DFT results

Compound; System; Method; Remark; Result
anatase TiO2:Ba,F (1 Ba replacing Ti, 2 F replacing O, 16-formula-unit cell); most stable ordering identified (P-4m2), optimized at zero stress, undistorted anatase axes labeled so that a ≤ b, single-domain state at 0 K and fixed strain; DFT-LDA; the same calculation in r2SCAN+rVV10 missed its lab check; "mean static dielectric constant ε0 37.7; static εr (E ∥ a) 43.7; b-axis static dielectric constant 43.7; static εr along c 25.5"
non-crystalline InGaZnO4; "H atom (neighbours Ga at 1.64 Å (which has 4 O), In at 2.07 Å (5 O); nearest O at 2.49 and 2.49 Å) at an O vacancy holding one H (charge 0; as H on metal; the missing O was bonded to 2 In, 1 Ga and 1 Zn; nearest metals Ga at 2.1 Å, In at 2.2 Å, Zn at 2.3 Å, In at 2.3 Å and Zn at 3.3 Å)"; HSE06 on r2SCAN geometries; "not checked against measurements; a learned potential made the glass; the structure isn't a minimum in HSE06; it may ionize in a larger cell; this form is never the stable one in HSE06"; "isotropic ¹H HFCC 28.3 MHz; ¹H hyperfine interaction along the principal axis of weakest coupling 21.7 MHz; second-strongest principal hyperfine coupling to the hydrogen-1 nucleus 22.6 MHz; ¹H HFCC (largest-magnitude principal component) 40.4 MHz"